| Crystal | Method | Debye temp. [K] | measured |
|---|---|---|---|
| orthopyroxene-type manganese metagermanate | HSEsol | 447 | Debye temperature 230 K (orthopyroxene (enstatite type), calorimetric, from heat capacity between 15.6 and 29 K) |